Calculated properties

According to GGA-PBEsol, r-TiO₂ (rutile phase) ((110) film at 0% biaxial strain, space group I212121, the ideal rutile cell's axes a ≤ b) (remark: the same calculation in r2SCAN+rVV10 missed its lab check; its symmetry isn't settled; r2SCAN+rVV10 missed a lab check of how strain shifts anatase's soft mode; undoped rutile TiO2 comes out much too soft) has a fraction of the a-axis ionic permittivity due to the soft mode of 0.93 and a Δε_soft/ε_ion along b of 0.93. At the ωB97M-V/C-PCM//B3LYP-D4 level, water-induced Ge–Ge bond scission in the Ge(OH)F₂-GeH₃ cluster model of germanium in aqueous solution (3 further explicit waters, in pure water, associative path) (remark: this method missed its lab check; in ωB97M-V/SMD it lies below a neighboring minimum, so is no barrier from that side) shows a TS3 free energy referenced to the free reactants (H transfer, 25 °C) of 174.2 kJ mol⁻¹. At the r²SCAN level, the Ta_Zr–Si_Zr center in monoclinic ZrO₂ (charge -1, C1 symmetry) shows a mean separation of the defect's silicon atom from 3 neighbouring oxygen atoms of 1.760 angstrom and a total spin moment m_spin of 0 Bohr magnetons. According to r²SCAN + T-matrix and Boltzmann transport, P_Be in wurtzite BeO (space group P6₃mc, no. 186) (charge +1, no free-carrier scattering, 1e20 defects/cm³, averaged over directions) (remark: this method missed its lab check on dopants that give free carriers; the defect's scattering is probably a little low) has a κ_lat at 300 K with the defect modeled as a pure force-constant perturbation of 122 W/m-K. At the PBE0-D3(BJ)/SMD//B3LYP-D4 level, the Si–O bond-breaking reaction of the HF₂⁻ anion with the tin silicate cluster SiF₃-OSn(OH)₃ in water (3 further explicit waters, etchant at 1 mol/L, an alternative to the lowest path found, associative path) (remark: this method missed its lab check; the metal has fewer neighbors than in many solids, so may react far more easily than its film; the metal may hold too few waters; forms with a further bridge, which can be much lower, were left out) shows a largest free energy barrier at 25 °C measured from the reactants or any preceding minimum of 41.3 kJ mol⁻¹. At the r²SCAN with semicore states level, an In atom (bonded to 5 O at 2.10 to 2.22 Å) in amorphous-phase In₂O₃ (defect-free, quenched sample 7) (remark: such values missed their lab check, which had only other elements; a learned potential made the glass) shows a C_Q(¹¹⁵In) of -182 MHz. According to GGA-PBEsol, the band of the N-H stretch of hydrogen-bonded NH2 bonded to Hf and Si (the higher in wavenumber of 2 such; one mode per cell) at the reacting site before the step N-HfCl2(NH2)* + NH3 → N-HfCl(NH2)2* + HCl (earlier: HfCl4 binds at N-H and loses Cl as HCl, then NH3 replaces the grafted group's Cl with NH2, releasing HCl) on β-Si3N4(0001) with 6.0 NH2 and 6.0 NH per nm² (1.5 nm² cell) (remark: not checked against measurements; rough, from few k-points) has a per-cell infrared absorption intensity summed over x and y in the surface plane of 38 km/mol. At the ωB97M-V//ωB97X-D3(BJ) level, the exchange reaction ReCl₅(g) + SiH₂Cl₂(g) → ReHCl₄(g) + SiHCl₃(g) shows a ratio of the Eckart tunneling-corrected to the uncorrected rate constant for the highest TS at 100 °C of 1, a ratio of the Eckart tunneling-corrected to the uncorrected rate constant for the highest TS at 200 °C of 1, a ratio of the Eckart tunneling-corrected to the uncorrected rate constant for the highest TS at 300 °C of 1 and a ratio of the Eckart tunneling-corrected to the uncorrected rate constant for the highest TS at 400 °C of 1. According to RPBE//r²SCAN+rVV10, the ligand transfer O* + BF3 → O-BF2* + F*, which hands F to a top Ga atom (originally bonded to 3 O) on bare (010) face of beta-phase Ga₂O₃ (1.37 nm² cell) (remark: not checked against measurements; the surface is metastable, as it has a lower form) has an energy barrier from the adsorbed state of 0.14 eV, an energy of the TS referenced to the separated reactants of -1.13 eV and an E_a,rev of 0.65 eV. According to r²SCAN+rVV10, the band of the wag of SiH2 bonded to Ge and Si (one mode per cell) at the reacting site after the step Si2H6(g) → Si2H5* + H* (at the two atoms of one dimer (bare Si and bare Ge)) on Si(001)-2×1 with adsorbed H on all spectator sites (2.4 nm² cell) (remark: not checked against measurements; the product may have lower forms) has an IR band intensity per simulation cell (electric field along the surface normal) of 45 km/mol. According to rev-vdW-DF2//r²SCAN+rVV10, the etch step (*Ge)GeF3 + HF(g) + NH3(g) → *GeH + GeF4(g) + NH3(g) (HF breaking the last Ge-Ge back bond, with NH3 as the proton's relay; once the site has reacted with 2 HF) on Ge(111) surface with each topmost Ge atom bonded to one H atom (1.25 nm² cell) (remark: not checked against measurements) has a coadsorption energy E_coads of both reactant molecules (negative = bound) of -1.08 eV. At the HSE06 on r²SCAN+rVV10 geometries level, polar orthorhombic HfO₂ (space group Pca2_1) with 6.25% of the cations replaced by Sc and 6.25% by P (stress-free, one quasi-random Hf28Sc2P2O64 cell, uniform polarization reversal with oxygen crossing the cation planes, through Pbcm) shows a calculated E_gap (at the transition state) of 5.29 eV. At the DD-r²SCAN level, the Sn_Zn–F_O center in zincite (ZnO) (in its lowest form at each charge) (remark: not checked against measurements) shows a lowest of the three principal elastic dipole components, charge +1, Fermi level pinned to the VBM (positive = lattice dilation) of 9.1 eV, a middle principal elastic dipole moment at charge +1, Fermi level at VBM (sign convention: positive expands the crystal) of 10.8 eV and a P_max(q = +1, E_F = E_VBM), largest eigenvalue of the elastic dipole tensor (positive = expansion) of 14.6 eV. According to r²SCAN, gold on the silicon site near the SiO₂/silicon(001) interface (3.6 Å into the Si from interface 1) (remark: one site in one model) has a Fermi energy relative to the Si VBM at which charge states 0 and -1 are equally stable of 0.30 eV. According to DLPNO-CCSD(T)/CBS//B3LYP-D4 plus ωB97M-V/SMD solvation, Si-P bond breaking in the cluster Si(OH)₃-PH₂, modelling phosphorus-doped silicon, by OH⁻ in aqueous solution (3 further explicit waters, etchant at 1 mol/L, associative path) (remark: this method missed its lab check; in ωB97M-V/SMD it lies below a neighboring minimum, so is no barrier from that side) has a ΔG‡(TS2) with respect to the separated reactants for Si–P bond scission at 25 °C of 4.4 kJ mol⁻¹. According to ωB97M-V/SMD//B3LYP-D4 with no outer waters and a literature proton hydration energy, [Ca(H₃SiO₄)(H₂O)₆]⁺(aq) = [Ca(H₂SiO₄)(H₂O)₆](aq) + H⁺(aq) (ligand, in any protonation state: silicate) (remark: this method missed its lab check; the method's mean absolute error on like measurements is 4.1 log units) has an acid dissociation constant (pKa) at 25 °C of 13.1 and a standard reaction free energy ΔG° at 25 °C of 74.7 kJ mol⁻¹. According to r²SCAN+rVV10//rev-vdW-DF2, CHOH adsorbed on Ru(10-15) precovered with 2.4 Me-amd per nm² (1.69 nm² cell, Me-amd: N,N'-dimethylacetamidinate) (remark: the same calculation in rev-vdW-DF2 missed its lab check on clean surfaces) has a ΔE_f (vs. CH₄(g), H₂O(g), H₂(g)) of 0.99 eV. According to r²SCAN, Ag segregated to the coincidence interface between Ru(0001) and O-terminated alpha-quartz SiO₂(0001) (substituting on the most open Ru site, one solute atom per 0.82 nm², matched at 13:4 surface cells, rotated by 13.9°, SiO2 strained by -0.9% and -0.9%) (remark: not checked against measurements; an idealized interface, with no sites tried inside the SiO2) has an impurity segregation energy with respect to the substitutional position in bulk Ru (negative = attractive) of -1.61 eV. At the r²SCAN+rVV10 level, the etch step *HfBr + HBr(g) → *HfBr-Br + H (on 1 O) (HBr splitting its H-Br bond; once the site has reacted with 1 HBr) on pristine amorphous HfO₂ surface (1.19 nm² cell) (remark: not checked against measurements; one patch of a glass that a learned potential made; the product is barely a minimum) shows a reaction energy from the separated reactants to the product of 0.04 eV. At the r²SCAN+rVV10 level, Zn-doped polar orthorhombic ZrO₂ (Pca2₁) with Zn on 3.12% of cation sites and charge-compensating vacancies on 1.56% of O sites ((001) film at -2% biaxial strain, one quasi-random Zr31ZnO63 cell, uniform polarization reversal through the tetragonal structure) shows a mean anion displacement relative to the cations of 0.572 angstrom and a path-averaged effective charge of an anion of -2.04 e. According to GGA-PBEsol, the band of the Si-O stretch of OH bonded to Si (mixed with the bend of OH bonded to Si; motion of the slab's own bonds; 9 modes per cell) at the reacting site before the step O-H* + Hf(OMe)4 → O-Hf(OMe)3* + MeOH on (101)-oriented alpha-cristobalite SiO₂ with 4.9 Q3 Si-OH surface sites per nm² (1.6 nm² cell) (remark: such values missed their lab check in r2SCAN+rVV10) has a harmonic vibrational frequency (intensity-weighted average) of 911 cm-1. According to r²SCAN+rVV10//rev-vdW-DF2, the sublimation 1/2 Fe2(hmds)2(NHtBu)2(s) → FeC10H28N2Si2(g) (molecular crystal, space group P21/c, 2 formula units per primitive cell, an ordered model of a disordered crystal) (remark: the same calculation in rev-vdW-DF2 missed its lab check on differences between like compounds; the crystal's bond lengths may be wrong, to judge by measurements) has a sublimation energy excluding zero-point and thermal contributions of 206.5 kJ mol⁻¹ and an enthalpy of sublimation at 298 K, estimated as the static sublimation energy minus 2RT of 201.6 kJ mol⁻¹. At the PBEsol on r²SCAN geometries level, one Ge interstitial in organosilicate glass (SiCOH) with one CH3 per Si (charge +2, Fermi level at mid-gap, mean over cells' lowest sites) (remark: not checked against measurements; the glass is a bond-switching model) shows a solution energy referenced to bulk Ge of 4.57 eV and an E_sol (ref. free Ge atom) of 0.42 eV. According to rev-vdW-DF2, the reaction Al(CH₃)₂Cl* → Al(CH₃)Cl* + CH₃* on Al/Ni-terminated NiAl(110) precovered with 8.5 CO per nm² (0.94 nm² cell) (remark: the barrier may be too high, as the path starts above the reactants' lowest state) has an Al-C separation at the saddle point for the dissociating bond of 3.15 angstrom, a magnitude of the imaginary frequency at the transition state in the rigid-slab approximation of 40 cm-1, a net atomic Bader charges summed over the adsorbate in the transition state of 0.19 e and a ZPVE correction to the forward barrier height of 0.01 eV.